| Compound | Symmetry | Case | Theory | Remark | Result |
|---|---|---|---|---|---|
| Ga3AlP4 | P-43m | Rh on Al's site, an ordered alloy | r2SCAN meta-GGA | this charge state isn't settled | rhodium Bader net charge at a total defect charge of -1 0.03 e; rhodium Bader net charge at a total defect charge of -2 -0.10 e |
| bond-breaking step RhCl(CO)$_{2}$* → Rh(CO)$_{2}$* + chlorine adatom on rhodium (211) with a preadsorbed NH density of 7.5 nm⁻² | - | 1.07 nm² of surface per periodic cell | RPBE//rev-vdW-DF2 | the layer rearranges into a higher form than its reference, and a lower one may exist | transition-state energy relative to the gas-phase reactant -1.36 eV |
| amorphous InGaZnO_x (In/Ga/Zn molar ratio 1/2/1) | - | In atom (bonded to 5 O; 3.24 Å from the defect) at an O vacancy (charge +2; the missing O was bonded to 1 In and 2 Ga; nearest metals Ga at 2.1 Å, Ga at 2.3 Å, In at 3.2 Å, In at 3.4 Å and Ga at 3.5 Å) | HSE06 on r²SCAN geometries | such values missed their lab check, which had only other elements; a learned potential made the glass; the structure isn't a minimum in HSE06; includes a lasting rearrangement of the glass | indium-115 quadrupolar coupling C_Q 344 MHz |
| niobium disilicide (NbSi$_{2}$) | P6$_{2}$22 | yttrium substitutional on silicon, rich limits from the elemental reference phases or the onset of spontaneous vacancy formation, neglecting secondary compound phases | PBEsol on r²SCAN geometries | not checked against measurements | Y impurity formation energy in the Nb-rich limit, referenced to bulk Y 1.98 eV; Y impurity formation energy in the Si-rich limit, referenced to bulk Y 2.97 eV |
| zinc monoselenide (ZnSe) | - | boron substitutional on selenium, q = -1, S = 2/2, without phonon–carrier scattering, n$_{def}$ = 1×10²⁰ cm⁻³ | HSE06 (partly with r²SCAN force constants) + T-matrix and Boltzmann transport | the same calculation in r2SCAN missed its lab check on dopants that give free carriers; the defect's scattering is probably a little low; leaves out scattering by the defect's spin or reorientation; from a small supercell, whose images affect the defect strongly | ⟨τ$_{ph}$-def⁻¹⟩ at 0.5 THz 0.053 ns⁻¹; ⟨τ$_{ph}$-def⁻¹⟩ at 1 THz 0.90 ns⁻¹; ⟨τ$_{ph}$-def⁻¹⟩ at 1.5 THz 8.1 ns⁻¹; ⟨τ$_{ph}$-def⁻¹⟩ at 2 THz 43 ns⁻¹; ⟨τ$_{ph}$-def⁻¹⟩ at 3 THz 67 ns⁻¹ |
| single NbOI$_{2}$-type layer of TaOBrI placed with Br at the top and I at the bottom | - | relaxed from a polar start | r2SCAN meta-GGA | not checked against measurements; it has no polar well | energy of the valence band top measured from the vacuum level above -5.755 eV; conduction-band minimum (CBM) measured from the upper-surface vacuum level -4.571 eV |
| amorphous gallium zinc oxide with an atomic Ga:Zn ratio of 1:2 | - | Ga atom (bonded to 4 O; 3.89 Å from the defect) at interstitial H (charge +1; as a hydroxyl; nearest metals Zn at 2.4 Å, Zn at 2.5 Å, Ga at 2.6 Å, Zn at 2.7 Å and Ga at 3.4 Å) | r2SCAN meta-GGA | not checked against measurements; a learned potential made the glass; includes a lasting rearrangement of the glass; without the cell's charged background, about 0.2 eV higher per unit of positive charge; with the core hole its sign may differ | initial-state ΔBE(Ga 1s) vs. the Ga mean in the defect-free film -0.39 eV; Ga 1s binding energy shift without final-state effects, relative to the same atom in the absence of the defect -0.02 eV |
| hydroxyl-covered monoclinic ZrO$_{2}$($\bar{1}$11) with a bridging OH density of 4.5 × 10¹⁴ cm⁻² | - | C atom (in C12H29N3Ta; bonded to N and 3 C) of the adsorbed product of the step O-H* + Ta(NtBu)(NEt2)3 → O-Ta(NtBu)(NEt2)2* + HNEt2, surface coverage 0.75 nm⁻² | r²SCAN ΔSCF on r²SCAN+rVV10 geometries | not checked against measurements; the product may have lower forms | core-level C 1s binding-energy shift (relative to C bonded to N and 3 C in gaseous Ta(NtBu)(NEt2)3) -0.52 eV; initial-state part of the C 1s shift (relative to C bonded to N and 3 C in gaseous Ta(NtBu)(NEt2)3) 0.50 eV; final-state (screening) part of the C 1s shift (relative to C bonded to N and 3 C in gaseous Ta(NtBu)(NEt2)3) -1.02 eV |
| HfF$_{4}$ ($\bar{1}$11) surface | - | ligand transfer F* + HCl → Cl* + HF, which hands Cl to a top Hf atom (originally bonded to 6 F), simulation cell with a 1.78 nm² cross-section parallel to the surface | HSE06-D3(BJ)//r²SCAN+rVV10 | not checked against measurements | relative energy of the most stable bound configuration found, referenced to the separated reactants -0.54 eV; energy change from the most tightly bound state found to the separated products 0.68 eV |
| a single Hf adatom at a close-packed step of Cu(100) | - | - | transition-state theory on PBEsol with r²SCAN+rVV10's prefactor | the same calculation in r2SCAN+rVV10 missed its lab check on barriers; the adatom is metastable, as it's lower once it enters or rearranges the surface | Γ$_{hop}$ per path on the terrace at 25 °C 47 s⁻¹; Γ$_{hop}$ per path on the terrace at 100 °C 6300 s⁻¹; Γ$_{hop}$ per path on the terrace at 250 °C 1.7e+06 s⁻¹; Γ$_{hop}$ per path on the terrace at 400 °C 3.7e+07 s⁻¹ |
| molybdenum monocarbide (MoC) | P$\bar{6}$m2 | hafnium substitutional on molybdenum | RPBE on r²SCAN geometries | not checked against measurements | solution energy of Hf relative to bulk Hf and bulk Mo 0.61 eV |
| single S atom inserted into amorphous WSi$_{2}$ | - | averaged over supercells, no ZPE correction | r2SCAN meta-GGA | not checked against measurements; a most stable site has a host atom moved to another place, and a lower one may have been missed; for H in metallic glasses such barriers are mostly above the measured ones; a learned potential made the glass | activation barrier for diffusion 3.34 eV |
| the gas-phase dissociative electron attachment e⁻ + ZrCl3(NMe2) → ZrCl2(NMe2) + Cl⁻ | - | - | CCSD(T)//ωB97X-D3(BJ) | not checked against measurements | reaction threshold energy from thermochemistry at 0 K 1.48 eV |
| H interstitial in amorphous In-Sn-Zn-O (In:Sn:Zn = 4:1:1) | - | 150-atom supercell, sample 4 | HSE06 + transition-state theory with r²SCAN prefactors | a learned potential made the glass; the activation energy is too high, to judge by measurements on In-Ga-Zn oxides | activation energy for defect diffusion (charge +1, 100–400 °C) 1.18 eV; lg(D$_{0}$ / cm² s⁻¹), charge state +1, Arrhenius fit over 100–400 °C -1.2 |
| alpha-quartz SiO2 | P3221 | Al on Si's site next to interstitial Cu, charge 0, atom: O with 1 Si at 1.61 Å, 1 Al at 1.77 Å and 1 Cu at 2.11 Å, 1.8 Å from the defect | PBEsol ΔSCF on r²SCAN geometries | such values missed their lab check | O 1s core-electron binding energy shift (ΔCEBE) relative to the pristine lattice -0.72 eV |
| the reaction Si(CH3)3(OC(CH3)(CHC(CH3)(O)))* → Si(CH3)2(OC(CH3)(CHC(CH3)(O)))* + CH3* on Ni(111) | - | - | optB88-vdW//rev-vdW-DF2 | not checked against measurements | reaction energy with each species adsorbed separately -0.14 eV |
| gas-phase dissociative ionization e⁻ + AsH(NEtMe)2 → As(NEtMe)2 + H⁺ + 2 e⁻ | - | - | PBE0-D3(BJ)//ωB97X-D3(BJ) | not checked against measurements | reaction threshold energy from thermochemistry at 0 K 16.40 eV |
| single Y atom on free-standing monolayer 1H-MoTe$_{2}$ with one Te of the top layer substituted by O | - | - | r²SCAN+rVV10 | this method missed its lab check; at its deepest site the atom has taken the place of one Mo, which it pushed off | E$_{b}$ at the lowest-energy site, relative to the free atom (positive = bound) 4.61 eV; energy at the most stable site relative to bulk Y -0.27 eV; most favorable site energy, adatom on the perfect sheet as reference -2.59 eV |
| amorphous Ga-Zn oxide (Ga:Zn = 5:1) | - | Ga atom (bonded to 4 O; to 5 O without the defect; 2.23 Å from the defect) at an O vacancy (charge +2; the missing O was bonded to 3 Ga; nearest metals Ga at 1.6 Å, Ga at 2.2 Å, Ga at 2.6 Å, Ga at 3.3 Å and Ga at 3.4 Å) | r2SCAN meta-GGA | such values missed their lab check; a learned potential made the glass; includes a lasting rearrangement of the glass | C_Q (e²qQ/h) of ⁷¹Ga -19.4 MHz; quadrupole asymmetry parameter η 0.67 |
| Hf0.5Zr0.5O2/SiO2 on Si(001) | - | O atom (bonded to 2 Si at 1.67 Å with an angle of 164°; 2.7 Å from the defect's centre; 2.8 Å into the amorphous SiO2 from the Si/SiO2 interface at the channel's lower face) at interstitial H (charge +1; 2.8 Å into the amorphous SiO2 from the SiO2/Hf0.5Zr0.5O2 interface nearest the channel's lower face) in a stack | HSE06 ΔSCF | atoms' shifts narrowly missed their lab check; one small model of the interface | O 1s XPS chemical shift from the mean line inside the amorphous SiO$_{2}$ on the top face of the channel in the defect-free stack 0.90 eV |
| TS2 for Si-O bond cleavage in Si(CH$_{3}$)(OH)$_{2}$-OSiH$_{3}$ by H$_{3}$PO$_{4}$ in water, a cluster model of a low-k organosilicate | - | 6 further explicit waters, etchant at 1 mol/L, associative path; at this point: Si-O breaks | ωB97M-V/SMD//B3LYP-D4 | - | Wiberg bond index of the Si–O bond to the leaving group 0.19; intrinsic atomic orbital partial charge on the central silicon atom 1.80 e; q$_{IAO}$(leaving O) -0.87 e |
| wet-etch step in which OH⁻ breaks the Ge-O bond of GeH$_{3}$-OH in water | - | associative pathway, 3 additional explicit waters, etchant concentration 1 mol/L | DLPNO-CCSD(T)/CBS//B3LYP-D4 plus ωB97M-V/SMD solvation | this method missed its lab check | ΔG‡ at 25 °C (maximum rise in G from the reactants or any prior minimum) 47.7 kJ/mol; decadic logarithm of the Eyring–Polanyi rate per bond in s⁻¹ at 25 °C with etchant at 1 mol dm⁻³ 4.4 |
| H-covered Ru(10$\bar{1}$0) at a coverage of 1.1 H atoms/nm², starting from the clean surface | - | reaction 1/2 H2(g) → H(surface), simulation cell with a 0.92 nm² cross-section parallel to the surface | RPBE//r²SCAN+rVV10 | r2SCAN+rVV10 missed its lab check; r2SCAN+rVV10's magnetism here may be an artefact | mean reaction energy between zero coverage and this coverage -0.42 eV |
| (100)-oriented aluminum with 12.6 × 10¹⁴ fluorine atoms/cm² added to its bare surface | - | recoil ejection of AlF from the surface, kick along the outward normal to the group AlF as a whole with ligands that it shared with its neighbours, which has 5 Al-F, 2 Al-Al and 1 F-Al bonds to the surface and whose Al lies 1.16 Å below the highest atom, 1.27 nm² cell at 0 K, one trajectory after a recoil of 13.35 eV | r²SCAN molecular dynamics | - | vertical displacement of AlF at 72.1 fs 3.51 Å; vertical displacement of AlF at 87.09 fs 4.02 Å; vertical displacement of AlF at 107.18 fs 4.54 Å; vertical displacement of AlF at 141.3 fs 5.03 Å |